| Formula | System | Theory | Remark | A$_{iso}$(²⁹Si) [MHz] | b(²⁹Si) (A∥ = a + 2b) [MHz] |
|---|---|---|---|---|---|
| 3C-silicon carbide | platinum substituting for silicon, 3C polytype, charge +1, spin 1/2, about C1 symmetry, nucleus: Si with 4 C at 1.88 Å, 3.15 Å from the atom with the most spin | DD-PBE0 on HSE06 geometries | the isotropic part lacks core polarization | -12.2 | -1.42 |